Task: estimate the optB86b-vdW result for AlB2GaN4 (#160) (external pressure of 10 GPa).
Answer: calculated band gap 2.67 eV

Task: estimate the HSE result for TaVRh2 (P4/mmm).
Answer: calculated band gap 0.00 eV

Task: estimate the r²SCAN result for Cu2GaInSe4 (#82) (-1% [110] uniaxial strain).
Answer: calculated band gap 0.32 eV

Task: estimate the HSE result for Au6Nb2Ta (#166) (external pressure of 4 GPa).
Answer: calculated band gap 0.00 eV

Task: estimate the rev-vdW-DF2 result for Ag2Cl4Pb (#12).
Answer: calculated band gap 2.57 eV

Q: What does HSEsol give for Al2Co9Ga (#71) (remark: doubtful: the cell isn't fully relaxed)?
A: The calculated band gap is 0.00 eV.

Q: What does r²SCAN give for MgSSeSn (#12)?
A: The calculated band gap is 1.28 eV.

Q: What does HSE give for CaFe2Ir2Si4Sr (#21) (at the lattice parameters of SrCaIr2Fe2Ge4)?
A: The calculated band gap is 0.00 eV.

Task: estimate the HSE result for Hg4Pb2S3Se3 (#1) ((001) biaxial strain, ε = +3%).
Answer: calculated band gap 1.93 eV

Experiment gives AlN (wurtzite, P63mc) a band gap of 6.28 eV (300 K).
Q: What does QSGW give for AlN (Fm-3m)?
A: The calculated band gap is 7.36 eV.

When unstrained MgO (Fm-3m) is measured, the band gap is 7.77 eV.
Task: estimate the GW (G0W0@r2SCAN) result for rock-salt MgO (+0.8% [110] uniaxial strain).
Answer: calculated band gap 7.65 eV

Q: What does HSE give for CsNbO3 (#160)?
A: The calculated band gap is 4.83 eV.